Calculated properties

rev-vdW-DF2 run on CHCHCHC on Ir(111) finished: minimum adsorbate–surface C–Ir distance = 1.99 Å, longest carbon-carbon bond length in the adsorbate = 1.50 Å, internal C-H bond length of the adsorbate = 1.10 Å